Computed values

optB88-vdW//rev-vdW-DF2 run on Ru(CO)5 on Ru(0001) with 10.1 preadsorbed O atoms per nm², simulation cell of 1.59 nm² in the surface plane (remark: the same calculation in rev-vdW-DF2 missed its lab check on clean surfaces; an adsorbed state may be short-lived) finished: E_ads (negative if bound) = -2.18 eV
LC-ωPBE-D3(BJ)/SMD//B3LYP-D4 with no outer waters run on the aqueous conversion of [Co(C8H4O4)(H2O)5] (octahedral, quartet, ligand bound by 1 carboxyl O) to [Co(C8H4O4)(H2O)4] (octahedral, quartet, ligand bound by 2 carboxyl O), balanced by liquid water; ligand, in any protonation state: phthalate (remark: not checked against measurements) finished: ΔG° at 25 °C = 4.6 kJ/mol